First-principles data

Within LDA on r2SCAN+rVV10 geometries, a short-circuited TiN(111)/Hf0.5Zr0.5O2(001)/TiN(111) capacitor with a polar Pca2_1 film and Ti-terminated electrodes (8 cation planes thick, ordered alloy, rock-salt TiN strained to fit the film, abrupt single-domain model, polarization counted from cubic fluorite, with Ta in place of the metal of the electrode's first plane at its top interface, at the bottom electrode) (remark: the same calculation in r2SCAN+rVV10 missed its lab check; includes any change in the interface's bonding) is found to have an n-type SBH difference between polarization states (away from minus toward the electrode) of 0.44 eV. Within HSE06 on r2SCAN geometries, a Ga atom (bonded to 4 O; 3.08 Å from the defect) at interstitial H (charge +1; as a hydroxyl; nearest metals Zn at 2.3 Å, Ga at 2.6 Å, In at 2.6 Å, In at 2.7 Å and Ga at 2.9 Å) in amorphous In-Ga-Zn oxide (In:Ga:Zn = 2:3:1) (remark: such values missed their lab check; a learned potential made the glass) is found to have a C_Q (e²qQ/h) of ⁷¹Ga of 17.6 MHz. acetic acid-induced Al–N scission in Al(OH)2(H2O)-NHAl(OH)2(H2O) (a cluster mimicking AlN) in aqueous medium (explicit solvation by 3 further H2O, 1 mol dm⁻³ etchant, mechanism in which the metal first coordinates the new ligand) was studied in ωB97M-V/C-PCM//B3LYP-D4 (remark: this method missed its lab check; no saddle was found, so a constrained structure stands in for it; includes the metal's uptake of water; the metal may hold too few waters; forms with a further bridge, which can be much lower, were left out), where its relative free energy of TS2 at 25 °C (Al-N cleavage, separated reactants taken as zero) equals 14.6 kJ/mol. Within r2SCAN+rVV10, Zr(NMe2)4 adsorbed on amorphous HfO2 with 6.7 F per nm² (molecular adsorption, coverage 0.84 nm⁻²) (remark: not checked against measurements; one small patch, and a learned potential made the glass; the surface is metastable, as it has a lower form) is found to have an energy of adsorption, negative when adsorption is favorable of -3.00 eV. the gas-phase dissociation Ti(tBu)(OMe)3⁻ → Ti(tBu)(OMe)2⁻ (rearranged) + OCH3 was studied in ωB97M-V//ωB97X-D3(BJ) (remark: not checked against measurements; a ground state's spin is unsure), where its dissociation energy D_0 equals 4.47 eV. A Ga atom (bonded to 4 O; 3.97 Å from the defect) at an O vacancy with one H 2.4 Å away (charge -1; as H on metal; the missing O was bonded to 1 In and 2 Ga; the metals nearest to the vacant site are Ga at 1.3 Å, In at 1.9 Å, Ga at 2.2 Å, Ga at 3.6 Å and In at 3.6 Å) in In-Ga-O in the amorphous phase (In:Ga at. ratio 1:1) was studied in DFT-r2SCAN (remark: such values missed their lab check; a learned potential made the glass; metals trap two of the electrons, and in HSE06 such forms are almost never as stable as charge +1), where its C_Q (e²qQ/h) of ⁷¹Ga equals -8.0 MHz and its η_Q equals 0.43. W_3 on unpassivated Si(100) p(2×2) (buckled-dimer reconstruction) (most stable structure located, not reacted with the substrate) was studied in r2SCAN+rVV10 (remark: this method missed its lab check; may include a change of the surface itself; an atom lies within the surface; rests on an intact structure that is metastable against reacting with the surface), where its energy per atom above the bulk-metal reference equals 2.23 eV and its binding energy per atom relative to free atoms (positive = bound) equals 6.12 eV. An O atom (in a molecule with no bond to the surface; bonded to C; one of 6 alike) of intact adsorbed dicobalt hexacarbonyl tert-butylacetylene on hydroxylated α-Al2O3(0001), with 15.3 bridging OH per nm² (coverage 0.73 per nm²) was studied in r2SCAN ΔSCF on r2SCAN+rVV10 geometries (remark: not checked against measurements), where its initial-state part of the O 1s shift (relative to O bonded to C in gaseous CCTBA) equals -0.19 eV. Within PBEsol + non-self-consistent spin-orbit coupling on rescaled r2SCAN geometries, a free-standing 0.46 nm diameter [0001] nanowire of Ta2N in P-3m1 (6 atoms per repeat, as Ta4N2) (remark: run without spin, though it may be magnetic) is found to have a density of states at the Fermi level of 1.49 states/(eV atom). As replacing N at a screw-type threading dislocation with a c-type Burgers vector in Al1 N1 in P63mc (b = [0001], line direction [0001], lowest-energy core found, one defect every 10.0 Å along the line) was studied in DFT-r2SCAN (remark: this method missed its lab check in Si; the core shifts or is rebuilt, so it depends on the defects' spacing), where its defect–dislocation binding energy for q = 0, positive for attraction equals 5.24 eV, its defect–dislocation binding energy for q = +2, positive for attraction equals 7.85 eV and its defect–dislocation binding energy for q = +1, positive for attraction equals 5.97 eV. A La dopant on a Zr site (LaZr) in m-ZrO2 (charge +2, spin 3/2, about C1 symmetry, nucleus: Zr with 7 O at 2.03 to 2.33 Å, 9.43 Å from the atom with the most spin) was studied in DFT-HSE06 (remark: a lower, rearranged state exists; the isotropic part lacks core polarization), where its ⁹¹Zr anisotropic hyperfine coupling constant b (A∥ = a + 2b) equals -1.41 MHz. SiH3CH3* on the Si-terminated hexagonal MoSi2(10-11) surface was studied in detailed balance with unit sticking on rev-vdW-DF2 (remark: this method missed its lab check on binding energies), where its log10 of the rate constant for desorption in s⁻¹ at 200 °C equals 11.7, its log10 of the rate constant for desorption in s⁻¹ at 300 °C equals 12.1 and its log10 of the rate constant for desorption in s⁻¹ at 400 °C equals 12.4.